First-principles data

r2SCAN gives ordered ZnGe0.5Si0.5As2 (I-4) (at a temperature of 300 K) a lattice contribution to the thermal conductivity parallel to a of 20 W/m-K, a κL along b of 20 W/m-K and a lattice thermal conductivity κl in the c direction of 19 W/m-K.